Simulation summary

mixed-valence perovskite CsAuBr3, (100) face, 3.8 Å thick
functional: DFT (r2SCAN)
EA: 5.2 eV